DFT results

orthorhombic Zr2TaAu (Pmmm) was studied in r²SCAN, where its unscreened Drude plasma energy equals 4.85 eV, its lowest principal unscreened plasma frequency equals 4.34 eV, its lowest plasmon excitation energy equals 16.47 eV, its Q_LSP (−ε′/ε″) at 633 nm equals 0.21, its αs (opaque sample) equals 38 % and its VLT (10 nm film) equals 22 %.

tetragonal SrLaMg2Ni (P4/mmm) was studied in r²SCAN, where its unscreened Drude plasma energy equals 3.33 eV, its lowest principal unscreened plasma frequency equals 2.91 eV, its lowest plasmon excitation energy equals 11.23 eV, its αs (opaque sample) equals 46 %, its VLT (10 nm film) equals 31 % and its spectral width of the hyperbolic regime equals 0.00 eV.

orthorhombic Sr2Ni2Au (Immm) was studied in r²SCAN, where its unscreened Drude plasma energy equals 3.43 eV, its lowest principal unscreened plasma frequency equals 2.89 eV, its lowest plasmon excitation energy equals 8.88 eV, its Q_LSP (−ε′/ε″) at 633 nm equals 0.05, its αs (opaque sample) equals 46 % and its VLT (10 nm film) equals 32 %.

La2PtAg (P4/mmm) was studied in r²SCAN, where its unscreened Drude plasma energy equals 5.15 eV, its lowest principal unscreened plasma frequency equals 4.89 eV, its lowest plasmon excitation energy equals 10.75 eV, its αs (opaque sample) equals 44 %, its VLT (10 nm film) equals 29 % and its spectral width of the hyperbolic regime equals 0.00 eV.